DFT results

AgPd2La3 (11-20) surface (R-3c), 11.5 Å thick; hybrid DFT (HSE06); work function 2.53 eV
NiTiZr2 (110) surface (P4mm), 4.4 Å thick; vdW-DF3-opt2; work function 4.07 eV
Y3Sb2S (P-3m1), (10-10) surface, 14.4 Å film; optB88-vdW; work function 3.16 eV
Pt5Ti, thin (100)-oriented layer, with a thickness of about 10 Å; vdW-DF-cx; work function 4.95 eV
PuMn2Si2 (I4/mmm), (100) surface, 5.7 Å film; DFT (LDA) (remark: doubtful); work function 4.13 eV
AgAuBaGe2 (100) surface (I-4m2), 6.9 Å thick; TASK; work function 3.17 eV
InCoTi2 (100) surface (C2/m), 12.3 Å thick; DFT (PBEsol); work function 3.02 eV
TiHf2S2Se4, substitutional Bi on the S site in a sheet, 1/6 substitution; MS-B86bl; work function 5.17 eV
Al2InC (10-10) surface (P63/mmc), 8.1 Å thick; DFT (PBEsol); work function 3.78 eV
MoTa2S5Se, 2D form; r2SCAN-L (remark: doubtful); work function 5.85 eV
Pt2CoRh6, thin (100)-oriented layer, film thickness ~11 Å, plane indexed on the ordered lattice; hybrid DFT (HSE06) (remark: doubtful); work function 4.51 eV
Al3ZnLa3Si2 (10-10) surface (P-62m), 18.7 Å thick; DFT (LDA); work function 2.69 eV